DFT (PBEsol) gives AgAl5Ti2 (Amm2) a Voigt-Reuss-Hill Poisson ratio ν_VRH of 0.267, a polycrystalline longitudinal elastic wave velocity v_l of 6.631 km/s, a polycrystalline transverse sound velocity of 3.738 km/s and an elastic-constant Debye temperature T_D of 495.1 K.

r2SCAN meta-GGA gives MnPd2Pt (P4/mmm) a net spin moment of 1.19 μB per atom.

DFT (PBEsol) gives hexagonal La2O3 (P-3m1) an orientation-averaged phonon thermal conductivity at 300 K of 3.858 W m-1 K-1, a κ_ph(300 K) perpendicular to the c axis of 3.959 W m-1 K-1, a κ_L along the c axis at 300 K of 3.656 W m-1 K-1 and a mean phonon thermal conductivity κ_ph at 300 K, excluding phonon-isotope scattering of 3.859 W m-1 K-1.

DFT (PBEsol) predicts that RhAsTe (P213) (on the lattice of RhAsSe) (remark: doubtful) has a mean clamped-ion dielectric constant of 22.04 and a zero-frequency electronic refractive index (directional average) of 4.694.

r2SCAN meta-GGA predicts that MgHg3Se4 (P-43m) has a volume of 28.8 Å³ per atom.

r2SCAN meta-GGA gives I6IrLiRb2 (P-3m1) (remark: doubtful) a direction-averaged hole mass m_h (harmonic mean) of 2.054 m₀.

optB88-vdW predicts that Br6Li2SbTl (R-3) has an incompressibility of 15 GPa.

r2SCAN meta-GGA predicts that Ge8SiSn3 (P3m1) (+4.5% shear strain between [11-20] and [0001]) has a strain energy of 5.598 meV/atom and a shear component of the stress tensor of 1.562 GPa.

DFT-LDA predicts that InNi6Ti (P4/mmm) has a ΔE_f of -0.34 eV atom⁻¹.

r2SCAN meta-GGA predicts that Hg2PbS4Zn (R3m) has a volume of 26.2 Å³ per atom.

r2SCAN meta-GGA predicts that Cs2I4Se (I4/mmm) (-1.2% biaxial strain in the (001) plane) has a softest optical mode frequency at q = 0 (negative if unstable) of 14.37 cm-1, a mean clamped-ion dielectric constant of 3.655 and a zero-frequency electronic refractive index (directional average) of 1.912.

DFT (PBEsol) predicts that Mg2Zn3HgO6 (C2) has a volume of 10.4 Å³ per atom.

DFT (PBEsol) gives LuGaNb2O8 (Cm) an incompressibility of 159 GPa.

MS0 gives TiIrZnAl (F-43m) (-3% uniaxial strain along [111], other dimensions held) a calculated E_gap of 0.26 eV.

HISS predicts that Cu4W (R-3m) has a calculated E_gap of 0.00 eV.

HSE06+D3(BJ) gives ordered Sn0.5Ge0.5Se2 (C2/m) a calculated E_gap of 0.82 eV.